DFT results

tetragonal Ba3CaZr4O12 in P-42m; LDA (remark: doubtful: it includes the strain energy of another functional's geometry); energy of mixing from BaZrO3 and CaZrO3 in the I4/mcm structure 20.62 meV/atom